bixbyite-structure In<sub>2</sub>O<sub>3</sub>(111) fluorinated to 3.4 F per nm², reaction In* + 3 F* + 2 HI(g) → In vacancy + InFI2(g) + 2 HF(g) at a top In atom (originally bonded to 3 O and 3 F), 1.78 nm² surface cell; HSE06-D3(BJ)//r2SCAN+rVV10 (remark: r2SCAN+rVV10 missed its lab check on which materials etch); ΔE<sub>rxn</sub> per atom removed (overall reaction) 3.94 eV
F-terminated α-Al<sub>2</sub>O<sub>3</sub>(0001) (15.3 F/nm²), reaction Al* + 3 F* + SiH4(g) → Al vacancy + AlHF2(g) + SiH3F(g) at a top Al atom (originally bonded to 3 O and 3 F), 1.37 nm² surface cell; r2SCAN+rVV10 (remark: this method missed its lab check on which materials etch); ΔE<sub>rxn</sub> per atom removed (overall reaction) 5.32 eV
fluorinated (010)-oriented beta-phase Ga<sub>2</sub>O<sub>3</sub>, fluorine areal density 11.6×10¹⁴ cm⁻², reaction Ga* + 3 F* + C2H6(g) → Ga vacancy + GaF2(C2H5)(g) + HF(g) at a top Ga atom (originally bonded to 3 F and 2 O), 1.37 nm² surface cell; r2SCAN+rVV10 (remark: this method missed its lab check on which materials etch; the surface is metastable, as it has a lower form); ΔE<sub>rxn</sub> per atom removed (overall reaction) 5.56 eV
(11-20) surface of α-AlF<sub>3</sub>, reaction Al* + 3 F* + H2(g) → Al vacancy + AlHF2(g) + HF(g) at a top Al atom (originally bonded to 5 F), 1.39 nm² surface cell; ωB97M-V//r2SCAN+rVV10 (remark: r2SCAN+rVV10 missed its lab check on which materials etch); ΔE<sub>rxn</sub> per atom removed (overall reaction) 5.57 eV
bulk PdCl2 (Pnnm), etch reaction PdCl2(s) + NH3(g) → PdCl2(NH3)(g); HSE06-D3(BJ)//r2SCAN+rVV10 (remark: only r2SCAN+rVV10 has a lab check's verdict); ΔE<sub>rxn</sub> per atom removed (overall reaction) 1.30 eV
β-ZrF4(100), reaction Zr* + 4 F* + 3 H2(g) → Zr vacancy + ZrH3F(g) + 3 HF(g) at a top Zr atom (originally bonded to 6 F), 1.54 nm² cell; ωB97M-V//r2SCAN+rVV10 (remark: r2SCAN+rVV10 missed its lab check on which materials etch); ΔE<sub>rxn</sub> per atom removed (overall reaction) 10.21 eV
bulk LiF (Fm-3m), etch reaction LiF(s) + CH4(g) → Li(CH3)(g) + HF(g); rev-vdW-DF2//r2SCAN+rVV10 (remark: only r2SCAN+rVV10 has a lab check's verdict); ΔE<sub>rxn</sub> per atom removed (overall reaction) 5.36 eV
fluorinated monoclinic ZrO2(-111), with 18.0 F per nm², reaction Zr* + 4 F* + 3 CH4(g) → Zr vacancy + ZrF(CH3)3(g) + 3 HF(g) at a top Zr atom (originally bonded to already come out onto the surface, 6.4 Å from its site, and has 6 F), in a rebuilt form of the surface, 1.33 nm² cell; rev-vdW-DF2//r2SCAN+rVV10 (remark: r2SCAN+rVV10 missed its lab check on which materials etch; the surface has many rebuilt forms, and lower ones may exist; the surface is metastable, as it has a lower form); ΔE<sub>rxn</sub> per atom removed (overall reaction) 9.30 eV
bare NiO(100), reaction Ni* + 2 Hacac(g) → Ni vacancy holding 2 H + Ni(acac)2(g) at a top Ni atom (originally bonded to 5 O), 1.38 nm² cell; rev-vdW-DF2//r2SCAN+rVV10 (remark: r2SCAN+rVV10 missed its lab check on which materials etch; another spin state is close in energy); ΔE<sub>rxn</sub> per atom removed (overall reaction) -0.70 eV
bulk NiCl2 (R-3m), etch reaction NiCl2(s) + N2H4(g) → NiCl2(N2H4)(g); ωB97M-V//r2SCAN+rVV10 (remark: only r2SCAN+rVV10 has a lab check's verdict); ΔE<sub>rxn</sub> per atom removed (overall reaction) 1.32 eV
bulk Cu (Fm-3m), etch reaction Cu(s) + 2 HCl(g) + 2 PMe3(g) → CuCl2(PMe3)2(g) + H2(g); rev-vdW-DF2//r2SCAN+rVV10 (remark: only r2SCAN+rVV10 has a lab check's verdict); ΔE<sub>rxn</sub> per atom removed (overall reaction) -1.31 eV
bulk HfF<sub>4</sub> crystal (C2/c), etch reaction HfF4(s) + TMEDA(g) → HfF4(TMEDA)(g) (TMEDA = tetramethylethylenediamine); HSE06-D3(BJ)//r2SCAN+rVV10 (remark: only r2SCAN+rVV10 has a lab check's verdict); ΔE<sub>rxn</sub> per atom removed (overall reaction) 0.46 eV
Cl-terminated (-111) surface of monoclinic HfO<sub>2</sub> with 9.2 Cl atoms per nm², reaction Hf* + 4 Cl* + 3 H2(g) → Hf vacancy + HfH3Cl(g) + 3 HCl(g) at a top Hf atom (originally bonded to 4 O and 3 Cl), 1.31 nm² surface cell; ωB97M-V//r2SCAN+rVV10 (remark: r2SCAN+rVV10 missed its lab check on which materials etch; includes the strain of a crowded layer; may include a rearrangement of the surface); ΔE<sub>rxn</sub> per atom removed (overall reaction) 7.83 eV
SnF<sub>4</sub>(001) surface, reaction Sn* + 4 F* + 3 CH3SH(g) → Sn vacancy + SnF(SCH3)3(g) + 3 HF(g) at a top Sn atom (originally bonded to 6 F), 1.65 nm² surface cell; RPBE//r2SCAN+rVV10 (remark: r2SCAN+rVV10 missed its lab check on which materials etch); ΔE<sub>rxn</sub> per atom removed (overall reaction) 1.04 eV
ZrF<sub>4</sub> (β polymorph), (100) surface, reaction Zr* + 4 F* + CH3CN(g) → Zr vacancy + ZrF4(CH3CN)(g) at a top Zr atom (originally bonded to 6 F), 1.54 nm² surface cell; HSE06-D3(BJ)//r2SCAN+rVV10 (remark: not checked against measurements); ΔE<sub>rxn</sub> per atom removed (overall reaction) 2.35 eV
GaF3(01-12) at its fivefold site, reaction Ga* + 3 F* + 2 HCOOH(g) → Ga vacancy + GaF(HCOO)2(g) + 2 HF(g) at a top Ga atom (originally bonded to 5 F), 2.01 nm² cell; RPBE//r2SCAN+rVV10 (remark: r2SCAN+rVV10 missed its lab check on which materials etch); ΔE<sub>rxn</sub> per atom removed (overall reaction) 2.06 eV